## clean wurtzite ZnO(10-10), surface Zn atom (bonded to 3 O, and to O of the adsorbate; level with the adsorbate-free surface's top heavy atom; one of 2 alike) beside reacted hexafluoroacetylacetone (enol) (split into C5HF6O2 (on Zn) and H (on O)), adsorbate coverage of 0.75 per nm²
HSE06 ΔSCF on r2SCAN+rVV10 geometries results
remark: its lab check passed, but had no case like this; its calibration, in a metal, may not carry over; other products may be lower
binding energy Eb of the zinc 2p3/2 level with respect to the vacuum level of the surface without adsorbates (calibrated to one measured line): 1026.40 eV